Calculated properties

Formula  System  Functional  Remark  ¹⁷O quadrupole coupling C_Q (eQV_zz/h) [MHz]
InGaZnO4 in a low-density amorphous state at 5.24 g/cm³  O atom (bonded to 2 Ga and 1 Zn; 2.96 Å from the defect) at an O vacancy holding two H (charge +2; as one H on metal and a hydroxyl; the missing O was bonded to 2 Ga and 2 Zn; nearest metals Ga at 1.8 Å, Ga at 1.9 Å, Zn at 2.6 Å, Zn at 3.4 Å and Zn at 3.6 Å)  LAK on r²SCAN geometries  such values missed their lab check; a learned potential made the glass; includes a lasting rearrangement of the glass  4.83